Calculated properties

According to PBEsol, InBSBr4 [F-43m] has a density of states within about 0.2 eV of the Fermi level of 1.885 states/eV per atom. According to r²SCAN, AgPO2 [P4mm] has a density of states within about 0.2 eV of the Fermi level of 0.061 states/eV per atom.